DFT results

(0001) surface of β-Si3N4 terminated by OH (6.0 nm⁻²) and NH (6.0 nm⁻²), etch step (*N)Si(OH)3 + H2O(g) → *NH + Si(OH)4(g) (H2O breaking the last Si-N back bond; once the site has reacted with 2 H2O), 1.50 nm² cell
functional: r²SCAN+rVV10
remark: the reference surface relaxed to a lower form; the surface is metastable, as it has a lower form
Si-O distance at the transition state (a bond that the reaction forms): 1.83 Å
N-H distance at the transition state (a bond that the reaction forms): 1.23 Å
O-H distance at the transition state (a bond that the reaction breaks): 1.31 Å
Si-N distance at the transition state (a bond that the reaction breaks): 1.96 Å
lower bound on the transition state's imaginary frequency: 867 cm-1